## K2 S3 (Cmc2₁)
PBE results
calculated band-gap energy: 1.31 eV

## Al1 In1 N2 (P6̄m2)
r²SCAN results
hole eff. mass (directional harmonic avg.): 0.602 m₀

## Ge3 Ni4 Si1 (Pm)
PBE results
DOS within ~0.2 eV of E_F: 0.294 states/eV per atom

## Pt1 S4 Zr1 (P2/m)
GLLB-SC results
m_e*: 0.43 m₀